TASK gives interstitially incorporated Ti close to where the SiO₂ film meets the Si(001) substrate in model 2 (1.0 Å into the Si from interface 1, bonded to 3 O + 1 Si at charge +2, bonded to 3 O + 1 Si at charge -1) (remark: one site in one model) a trap energy ET − EV for the +1/-1 transition, referenced to the Si valence band of 0.76 eV. HISS gives an O vacancy with added 2 H near the interface of HfSiO4 on Si(001) (0.4 Å into the amorphous HfSiO4 from interface 1, the upper (001) face of Si against HfSiO4) (remark: one site in one model; one charge is only metastable; its depth differs with its charge; the same calculation in HSE06 missed its lab check) a trap energy ET − EV for the +2/+1 transition, referenced to the Si valence band of 1.59 eV. DFT-HSE06 gives interstitial hydrogen near the interface between Si₂N₂O and Si(001) (8.4 Å into the Si from interface 1, bonded to 2 Si at charge +1, bonded to 1 Si at charge -1) (remark: one site in one model; a metastable level; this method missed its lab check) a trap energy ET − EV for the +1/0 transition, referenced to the Si valence band of 0.98 eV, a thermodynamic transition level (+1/0), energy below the conduction band minimum of Si of 0.15 eV, an E(+1/0) − EV, with EV of amorphous Si₂N₂O of 2.45 eV, an EC − Et (+1/0, a-Si₂N₂O) of 2.56 eV, a trap energy ET − EV for the 0/-1 transition, referenced to the Si valence band of 0.69 eV and a thermodynamic transition level (0/-1), energy below the conduction band minimum of Si of 0.43 eV. DFT-HSE06 predicts that (Si2O)≡Sb in place of (Si2O)≡Si• near the HfO₂/Si(001) interface (0.6 Å from the bottom HfO₂/Si(001) interface (interface 2), on the Si side) (remark: one site in one model; a metastable level; this method missed its lab check) has a trap energy ET − EV for the -1/-2 transition, referenced to the Si valence band of 1.10 eV. HISS predicts that Si on Al's site near the interface of Al2O3 on Si(001) (bottom Si(001)/a-Al₂O₃ interface #2, 1.6 Å into the a-Al₂O₃, site bonded to 4 O) (remark: one site in one model; one charge is only metastable; the glass itself may hold the carrier; the same calculation in HSE06 missed its lab check) has a trap energy ET − EV for the +1/-1 transition, referenced to the Si valence band of 1.86 eV. DFT-HSE06 gives an O vacancy near the interface of Hf₀.₅Zr₀.₅O₂/SiO₂ on Si(001) (2.1 Å into the amorphous SiO2 from interface 2, the first interface of SiO2 with Hf0.5Zr0.5O2, at a site bonded to 2 Si) (remark: one site in one model; a metastable level; includes a wider rearrangement of the stack; not converged with the cell's size; this method missed its lab check) a trap energy ET − EV for the +2/+1 transition, referenced to the Si valence band of 0.30 eV, a thermodynamic transition level (+2/+1), energy below the conduction band minimum of Si of 0.83 eV, an E(+2/+1) − EV, with EV of amorphous SiO₂ of 3.94 eV, an EC − Et (+2/+1, a-SiO₂) of 3.53 eV, an E(+2/+1) − EV, with EV of amorphous Hf₀.₅Zr₀.₅O₂ of 3.40 eV and an EC − Et (+2/+1, a-Hf₀.₅Zr₀.₅O₂) of 1.90 eV. DFT-r2SCAN gives an N vacancy near the interface of Si3N4 on Si(001) (3.7 Å into the amorphous Si3N4 from interface 1) (remark: one site in one model; the same calculation in HSE06 missed its lab check) a trap energy ET − EV for the +1/0 transition, referenced to the Si valence band of 0.16 eV and a trap energy ET − EV for the 0/-1 transition, referenced to the Si valence band of 0.51 eV.